First-principles data

We ran PBEsol on r2SCAN+rVV10 geometries on a vacuum-separated Hf0.5Zr0.5O2 (001) slab containing 6 cation planes and constructed from the non-centrosymmetric orthorhombic structure (space group Pca2_1) (polar axis ∥ c, Hf–Zr alternating planes, 1×2 cell, 2(OH⁻ on +P face + H⁺ on −P face), 2 Sc on Hf and 1 V_O per 53 Å² cell, dopants at the −P surface, in its outermost cation layer) (remark: the same calculation in r2SCAN+rVV10 missed its lab check; includes a rearrangement of a face with the dopants in the middle) and found that its segregation energy from the film center, negative if favorable is -0.399 eV per Sc.